Calculated properties

According to PBE, Rb3Ca2H6 [I4/mmm] has a volumetric mass density of 2.27 g cm⁻³, a signed distance to the hull of all other phases (positive above) of 95 meV/atom, an energy of cohesion of 2.07 eV per atom and a D(E_F) of 0.10 per eV per atom.

At the r2SCAN level, PdSbO4 [I41md] shows a ΔH_f of -1.05 eV per atom.